Calculated properties

CHC(C)O* → CCO* + CH* on Al/Ru-terminated RuAl(110) by rev-vdW-DF2 → C–C distance at the transition state (breaking bond) 1.94 Å, modulus of the imaginary harmonic frequency of the transition structure on a rigid slab 350 cm-1, net atomic Bader charges summed over the adsorbate in the transition state -1.54 e, ZPVE correction to the forward barrier height -0.03 eV
the reaction CCHCC* → CHCC* + C* on Al/Cu-terminated θ-CuAl2(101) by rev-vdW-DF2 (remark: the surface itself rearranges) → C–C distance at the transition state (breaking bond) 2.23 Å, modulus of the imaginary harmonic frequency of the transition structure on a rigid slab 305 cm-1, net atomic Bader charges summed over the adsorbate in the transition state -4.24 e, ZPVE correction to the forward barrier height -0.07 eV
the reaction CHCN* → CH* + CN* on Al-terminated NiAl(100) by rev-vdW-DF2 → C–C distance at the transition state (breaking bond) 2.23 Å, modulus of the imaginary harmonic frequency of the transition structure on a rigid slab 347 cm-1, net atomic Bader charges summed over the adsorbate in the transition state -2.64 e, ZPVE correction to the forward barrier height -0.09 eV
reaction C2H6* → 2 CH3* on Al-terminated D023-ZrAl3(110) by rev-vdW-DF2 → C–C distance at the transition state (breaking bond) 2.21 Å, modulus of the imaginary harmonic frequency of the transition structure on a rigid slab 610 cm-1, net atomic Bader charges summed over the adsorbate in the transition state -0.45 e, ZPVE correction to the forward barrier height -0.13 eV